Calculated properties

## Ca1 Cu1 Pd1 (space group Pnma), (101) surface plane
the study of adsorption in HSE06 (starting from r²SCAN's structures) results
hydrogen adsorption energy calculated with the HSE06 hybrid functional: -0.361 eV
ΔE_ads(CO) at the HSE06 level: -1.11 eV
HSE06 adsorption energy difference E_ads(H) − E_ads(CO): 0.75 eV